Calculations on an H-decorated N dangling bond with two Si neighbours near the interface of Si3N4 on the polar surfaces of Al0.25Ga0.75N (3.4 Å inside the a-Si3N4 layer, measured from interface 2 with the N-face (000-1) of Al0.25Ga0.75N) with DFT (r2SCAN) (remark: one site in one model; a lower structure may be missing; not checked against measurements) yield a hydrogen binding energy relative to the interstitial 5.7 Å inside amorphous Si3N4, with the Fermi level at the middle of the Al0.25Ga0.75N band gap (positive if bound) of 1.69 eV.